Q: What does DFT (r2SCAN) give for the Si_Ru + O_i defect complex in hexagonal Ru (ruthenium) (No. 194) (96-site supercell, 1.67 Å apart, sharing no host neighbours, O beside 3 Ru)?
A: The shortest oxygen-ruthenium distance is 1.97 angstrom.